Q: What does DFT (r2SCAN) give for the (S_{C}–P_{Si}) defect complex in 4H-silicon carbide (P63mc) (4H polytype, charge +1, Cs symmetry, local vibrational mode: the 3rd highest of 3, mostly of atoms other than the defect's P, in a phonon gap) (remark: its lab check passed, but had no case like this)?
A: The vibrational frequency in the harmonic approximation is 684 1/cm and the harmonic wavenumber for ¹²C → ¹³C isotopic substitution at a site 1.80 Å from the P atom of the defect is 668 1/cm.

Q: What does rev-vdW-DF2 give for the band of the scissor of NH2 bonded to N (one mode per cell) at the reacting site after the step O-MoCl4* + N2H4 → O-MoCl3(NHNH2)* + HCl (earlier: MoCl5 binds at O-H and loses Cl as HCl) on alpha-cristobalite SiO2 (101) surface carrying 4.9 × 10¹⁴ single silanols/cm² (1.6 nm² cell) (remark: such values missed their lab check in r2SCAN+rVV10; the product may have lower forms)?
A: The vibrational frequency in the harmonic approximation is 1603 1/cm.